Calculations on TiPt3Al8 [C222, #21] with PET-OMat-S (machine-learned potential) (remark: without LO-TO splitting) yield a highest zone-center phonon of 391 cm-1. With DFT-PBEsol, we obtain for Mn6InGaN2 [P4/mmm, #123] a formation energy of -0.35 eV/atom. With DFT-r2SCAN, we obtain for ScInN2 [P4/mmm, #123] (uniaxial strain ∥ [110]: +3.6%, transverse dimensions constant) a lowest optical phonon at the zone centre (negative if imaginary) of 74.31 cm⁻¹. Calculations on a sheet of MoO3 (-0.75% biaxial strain in its plane) with DFT-PBE yield an electron affinity of 6.70 eV. With HSE06@PBE, we obtain for a sheet of WTe2 (+3% uniaxial strain along a shortest lattice vector) an electron affinity of 3.33 eV. With DFT-PBEsol, we obtain for Ga2AlN3 [Imm2, #44] (uniaxial strain ε = -1% along [010]) a static dielectric constant of 9.7. Calculations on Co4GeSi3 [R3, #146] with DFT-PBEsol yield a lattice constant a of 6.271 Å, a lattice constant c of 7.733 Å, a density of 7.427 g/cm³ and a mean distance to the nearest neighbour of 2.320 Å. Calculations on a two-dimensional crystal of In2TeSe with DFT-r2SCAN yield a lowest optical phonon at the zone centre (negative if imaginary) of 35.47 cm⁻¹.